Q: What does r2SCAN + spin-orbit coupling give for BiSc2TaO8 in Cmmm, No. 65?
A: The valence-band spin splitting is 0.00 meV, the k-linear spin-splitting coefficient of the valence band is 0.00 eV Å, the magnitude of the conduction-band spin splitting is 0.00 meV and the conduction band spin splitting parameter αc is 0.00 eV Å.

Task: estimate the r2SCAN + spin-orbit coupling result for C10H12N2O8S2 in P-1, No. 2.
Answer: valence-band spin splitting 0.00 meV, k-linear spin-splitting coefficient of the valence band 0.00 eV Å, magnitude of the conduction-band spin splitting 0.00 meV and conduction band spin splitting parameter αc 0.00 eV Å

Task: estimate the r2SCAN + spin-orbit coupling result for CuAlSeS in Cc, No. 9.
Answer: valence-band spin splitting 0.00 meV, k-linear spin-splitting coefficient of the valence band 0.08 eV Å, magnitude of the conduction-band spin splitting 0.00 meV and conduction band spin splitting parameter αc 0.07 eV Å

Task: estimate the r2SCAN + spin-orbit coupling result for Rb2PdC2 in P-3m1, No. 164.
Answer: valence-band spin splitting 0.00 meV, k-linear spin-splitting coefficient of the valence band 0.00 eV Å, magnitude of the conduction-band spin splitting 0.00 meV and conduction band spin splitting parameter αc 0.00 eV Å

Q: What does r2SCAN + spin-orbit coupling give for ordered Na0.5Li0.5CdF3 in R3, No. 146?
A: The valence-band spin splitting is 0.00 meV and the magnitude of the conduction-band spin splitting is 0.00 meV.

Task: estimate the r2SCAN + spin-orbit coupling result for lead titanate (PbTiO3) in P2_1/m, No. 11.
Answer: valence-band spin splitting 0.00 meV, k-linear spin-splitting coefficient of the valence band 0.00 eV Å, magnitude of the conduction-band spin splitting 0.00 meV and conduction band spin splitting parameter αc 0.00 eV Å

Q: What does r2SCAN + spin-orbit coupling give for Lu(OH)2Br in P2_1/m, No. 11?
A: The valence-band spin splitting is 0.00 meV, the k-linear spin-splitting coefficient of the valence band is 0.00 eV Å, the magnitude of the conduction-band spin splitting is 0.00 meV and the conduction band spin splitting parameter αc is 0.00 eV Å.

Task: estimate the r2SCAN + spin-orbit coupling result for La3Ga2AlO9 in P-3m1, No. 164.
Answer: valence-band spin splitting 0.00 meV, k-linear spin-splitting coefficient of the valence band 0.00 eV Å, magnitude of the conduction-band spin splitting 0.00 meV and conduction band spin splitting parameter αc 0.00 eV Å

Task: estimate the r2SCAN + spin-orbit coupling result for Tl2BaCeSe4 in P2/m, No. 10.
Answer: valence-band spin splitting 0.00 meV, k-linear spin-splitting coefficient of the valence band 0.00 eV Å, magnitude of the conduction-band spin splitting 0.00 meV and conduction band spin splitting parameter αc 0.00 eV Å

Q: What does r2SCAN + spin-orbit coupling give for Na2SnH2F8 in C2/m, No. 12?
A: The valence-band spin splitting is 0.00 meV, the k-linear spin-splitting coefficient of the valence band is 0.00 eV Å, the magnitude of the conduction-band spin splitting is 0.00 meV and the conduction band spin splitting parameter αc is 0.00 eV Å.

Q: What does r2SCAN + spin-orbit coupling give for C7H8N2O3S in P-1, No. 2?
A: The valence-band spin splitting is 0.00 meV, the k-linear spin-splitting coefficient of the valence band is 0.00 eV Å, the magnitude of the conduction-band spin splitting is 0.00 meV and the conduction band spin splitting parameter αc is 0.00 eV Å.

Q: What does r2SCAN + spin-orbit coupling give for Cs2IrAgH6 in P-3m1, No. 164?
A: The valence-band spin splitting is 0.00 meV, the k-linear spin-splitting coefficient of the valence band is 0.00 eV Å, the magnitude of the conduction-band spin splitting is 0.00 meV and the conduction band spin splitting parameter αc is 0.00 eV Å.

Task: estimate the r2SCAN + spin-orbit coupling result for LiSc2SbO6 in R3, No. 146.
Answer: valence-band spin splitting 3 meV and magnitude of the conduction-band spin splitting 0.00 meV

Task: estimate the r2SCAN + spin-orbit coupling result for C40 molybdenum disilicide.
Answer: valence-band spin splitting 0.00 meV, magnitude of the conduction-band spin splitting 1 meV and conduction band spin splitting parameter αc 0.11 eV Å

Q: What does r2SCAN + spin-orbit coupling give for lithium sodium carbonate (NaLiCO3) in P-6, No. 174?
A: The valence-band spin splitting is 0.00 meV and the magnitude of the conduction-band spin splitting is 0.00 meV.

Q: What does r2SCAN + spin-orbit coupling give for cadmium diarsenide (CdAs2) in I4_122, No. 98?
A: The valence-band spin splitting is 5 meV, the k-linear spin-splitting coefficient of the valence band is 0.35 eV Å, the magnitude of the conduction-band spin splitting is 0.00 meV and the conduction band spin splitting parameter αc is 0.11 eV Å.

Task: estimate the r2SCAN + spin-orbit coupling result for ordered Ba1.5Sr0.5Si in Pmc2_1, No. 26.
Answer: valence-band spin splitting 0.00 meV and magnitude of the conduction-band spin splitting 0.00 meV

Task: estimate the r2SCAN + spin-orbit coupling result for NH4LiBeF4 in Pna21.
Answer: valence-band spin splitting 0.00 meV and magnitude of the conduction-band spin splitting 0.00 meV

Q: What does r2SCAN + spin-orbit coupling give for BaH2TeO2F4 in Pmn2_1, No. 31?
A: The valence-band spin splitting is 10 meV, the magnitude of the conduction-band spin splitting is 83 meV and the conduction band spin splitting parameter αc is 0.36 eV Å.

Q: What does r2SCAN + spin-orbit coupling give for pyrochlore lutetium pyrogermanate?
A: The valence-band spin splitting is 0.00 meV, the k-linear spin-splitting coefficient of the valence band is 0.00 eV Å, the magnitude of the conduction-band spin splitting is 0.00 meV and the conduction band spin splitting parameter αc is 0.00 eV Å.

Q: What does r2SCAN + spin-orbit coupling give for GeSeBr2 in Pnna, No. 52?
A: The valence-band spin splitting is 0.00 meV, the k-linear spin-splitting coefficient of the valence band is 0.00 eV Å, the magnitude of the conduction-band spin splitting is 0.00 meV and the conduction band spin splitting parameter αc is 0.00 eV Å.

Task: estimate the r2SCAN + spin-orbit coupling result for Mg2CdO2(SO4) in P-1.
Answer: valence-band spin splitting 0.00 meV, k-linear spin-splitting coefficient of the valence band 0.00 eV Å, magnitude of the conduction-band spin splitting 0.00 meV and conduction band spin splitting parameter αc 0.00 eV Å

Task: estimate the r2SCAN + spin-orbit coupling result for Ca2AgSbO6 in P21/m.
Answer: valence-band spin splitting 0.00 meV, k-linear spin-splitting coefficient of the valence band 0.00 eV Å, magnitude of the conduction-band spin splitting 0.00 meV and conduction band spin splitting parameter αc 0.00 eV Å

Task: estimate the r2SCAN + spin-orbit coupling result for LiGa3I4 in I4/mmm.
Answer: valence-band spin splitting 0.00 meV, k-linear spin-splitting coefficient of the valence band 0.00 eV Å, magnitude of the conduction-band spin splitting 0.00 meV and conduction band spin splitting parameter αc 0.00 eV Å